DFT results

crystal & symmetry & method & result \\
\hline
NbCo4Be2Si2 & P4/nmm & DFT (r2SCAN) & energy of formation -0.5 eV per atom \\
Ni2GeO4 & Fd-3m & r²SCAN+U & calculated least direct gap 2.82 eV \\
TlTaO3 & R3m & r²SCAN+rVV10 & net moment 0.0 μB per atom \\
TaReSi & Ima2 & DFT (r2SCAN) & energy of formation -0.5 eV per atom \\